{"formula": "wurtz-stannite ZnAg2SiS4", "xc": "r²SCAN+D4", "remark": "doubtful: it includes the strain energy of another functional's geometry", "E_form [eV atom⁻¹]": -0.66}
{"formula": "Mg3AsClI2", "sg": "Pm, No. 6", "xc": "r²SCAN", "E_form [eV atom⁻¹]": -1.23}
{"formula": "Y2CuAu", "sg": "Fm-3m", "xc": "r²SCAN", "E_form [eV atom⁻¹]": -0.60}
{"formula": "Sn5SeTe4", "sg": "C2/m", "xc": "HSE06", "E_form [eV atom⁻¹]": -0.29}
{"formula": "Ir2In3", "sg": "P-3m1", "xc": "MACE-MPA-0 (machine-learned potential)", "E_form [eV atom⁻¹]": -0.15}
{"formula": "SnAgBaNaTe4", "sg": "I-4, No. 82", "xc": "LDA", "remark": "doubtful: it includes the strain energy of another functional's geometry", "E_form [eV atom⁻¹]": -0.64}
{"formula": "InAlAg4Sc6", "sg": "I4/mmm, No. 139", "xc": "PET-OMat-S (machine-learned potential)", "E_form [eV atom⁻¹]": -0.34}
{"formula": "BiSnNb6", "sg": "Pm-3, No. 200", "xc": "r²SCAN", "E_form [eV atom⁻¹]": -0.14}